NiCuAl3 (P-3m1), (11-20) surface, 8.1 Å film by GGA-PBEsol -> work function φ 4.8 eV
Al4As2PSb (Pm) by GGA-PBE (remark: doubtful) -> static relative permittivity 12
BaPd2As2 (P4/mmm, no. 123), neutral hydrogen interstitial, 30-atom supercell, elemental reference states by GGA-PBE -> formation energy E_f 0.1 eV
marcasite-type OsP2(010) surface, film 11.8 angstroms in thickness by r²SCAN -> E_vac − E_VBM 5.6 eV